DFT results

PtBr2Cl6 (space group #15)
functional: r²SCAN+rVV10
average Bader charge of Pt: 1.04 e
average Bader charge of Br: 0.20 e
average Bader charge of Cl: -0.24 e

Ba3B2O6 (space group #58)
functional: r2SCAN meta-GGA
electron density-of-states effective mass: 0.64 m0
effective density of states at the conduction band edge at 300 K: 1.3e+19 per cm³
energy separation between the two lowest conduction bands: 0.06 eV
effective hole mass: 2.7 m0
mdh*: 2.8 m0
effective density of states in the valence band at 300 K: 1.2e+20 per cm³

La6PdSb2 (space group P-62m)
functional: r²SCAN+rVV10
volume magnetization μ0M: 0.035 T
spin polarisation P(EF): -19 %

Cs3TaO8 (space group #121)
functional: r2SCAN meta-GGA
bulk modulus B: 31 GPa

Ni7Co2La3 (space group #166)
functional: r2SCAN meta-GGA
logarithmic volume derivative of the magnetic moment: 1.61
inverse volume compressibility: 117 GPa

Hf3Sb (space group #82)
functional: r2SCAN meta-GGA
DOS(EF) (with SOC): 0.56 per eV per atom

PbRb2I2Br2 (space group #139)
functional: r²SCAN+rVV10
principal component of the electric field gradient at the rubidium site: -1.02 ×10²¹ V/m²
(Vxx − Vyy)/Vzz at the Rb site: 0.00
magnitude of the Rb quadrupole coupling constant: 3.30 MHz
highest NQR transition frequency for Rb: 1.65 MHz
principal component of the electric field gradient at the lead site: -9.50 ×10²¹ V/m²
(Vxx − Vyy)/Vzz at the Pb site: 0.00

NpK5F9 (space group #36)
functional: r²SCAN+U
ΔE_hull: 0.0 meV/atom
density ρ: 3.89 g cm⁻³

C4H10TeS2Br4 (space group #1)
functional: r²SCAN+rVV10
average Bader charge of C: -0.14 e
average Bader charge of H: 0.09 e
average Bader charge of Te: 1.36 e
average Bader charge of S: 0.05 e
average Bader charge of Br: -0.46 e

LaAg2F11 (space group Ibam)
functional: r2SCAN meta-GGA
principal component of the electric field gradient at the silver site: -33.3 ×10²¹ V/m²
(Vxx − Vyy)/Vzz at the Ag site: 0.05
principal component of the electric field gradient at the lanthanum site: 5.72 ×10²¹ V/m²
(Vxx − Vyy)/Vzz at the La site: 0.68
magnitude of the La quadrupole coupling constant: 28.5 MHz
highest NQR transition frequency for La: 5.81 MHz

AuBiS2 (space group #13)
functional: r²SCAN+rVV10
band center ε_3p − E_VBM of occupied S states: -3.13 eV

Ac2AgIrO8 (space group P-1)
functional: r2SCAN meta-GGA
average Bader charge of Ag: 1.10 e
average Bader charge of Ac: 2.35 e
average Bader charge of Ir: 2.37 e
average Bader charge of O: -1.02 e

NaNpO2(OH)2 (space group P212121)
functional: r²SCAN+U
6d orbital population per Np atom (occupied states): 1.6
band center ε_6d − E_VBM of occupied Np states: -3.89 eV
5f orbital population per Np atom (occupied states): 3.7
band center ε_5f − E_VBM of occupied Np states: -1.22 eV
2p orbital population per O atom (occupied states): 4.7
band center ε_2p − E_VBM of occupied O states: -3.11 eV

La2CaSe3 (space group #71)
functional: r²SCAN+rVV10
principal component of the electric field gradient at the calcium site: 0.66 ×10²¹ V/m²
(Vxx − Vyy)/Vzz at the Ca site: 0.33
magnitude of the Ca quadrupole coupling constant: 0.653 MHz
highest NQR transition frequency for Ca: 0.138 MHz
principal component of the electric field gradient at the lanthanum site: 1.17 ×10²¹ V/m²
(Vxx − Vyy)/Vzz at the La site: 0.61

Ga9Cu2La3 (space group #71)
functional: r2SCAN meta-GGA
mean La Bader volume: 22.2 Å3
mean Cu Bader volume: 16.3 Å3
mean Ga Bader volume: 19.5 Å3

Ga3ZnMg4Ba2 (space group #115)
functional: r2SCAN meta-GGA
hyperbolic bandwidth: 0.00 eV
avg. Im ε_inter for λ from 800 to 2500 nm: 31